formula & system & functional & remark & result \\
\hline
5-layer stack of GaSe in AbbA BccB AbbA BccB AbbA stacking & sites lettered from the bottom, anions in capitals & HSE06 on r²SCAN+rVV10 geometries & not checked against measurements & calculated Eg 2.04 eV \\
wurtzite Al0.75Sc0.25N co-doped with Mg (8.33% of cation sites) and Zr (8.33% of cation sites) & stress-free, one quasi-random Al28Sc12Zr4Mg4N48 cell & HSE & this method missed its lab check & calculated Eg (counting any defect levels) 3.50 eV \\